Calculated properties

| Formula | Case | Method | Remark | Exit energy of the reflected Xe [eV] | Ratio of outgoing to incoming kinetic energy for scattered xenon [%] | Exit angle of the scattered Xe from the surface normal [°] | Angle through which the reflected Xe projectile is deflected from its original direction [°] |
|---|---|---|---|---|---|---|---|
| bare TiN(100) | one impact of a neutral 25 eV Xe atom, incident along the normal, aimed at a point 0.1 Å from the highest Ti atom, on a line that passes 0.10 Å from Ti 0.2 Å below the top and 0.10 Å from N 2.2 Å below the top, slab at 0 K | r2SCAN molecular dynamics | not checked against measurements; one trajectory, not a mean | 7.29 | 29.2 | 8 | 172 |